Calculated properties

r²SCAN gives Hf3ZrC2 in R-3m a C11 of 298 GPa, a C12 of 70.8 GPa, a C13 of 65.1 GPa, a C33 of 243 GPa, a C44 of 39.3 GPa and a C14 of 29.7 GPa.
r²SCAN gives Ti8IrSi2 in C2/m a CIE 1976 lightness of 78, a CIELAB red-green coordinate a* of 0.00, a CIE b* of 3 and a CIELAB chroma of 3.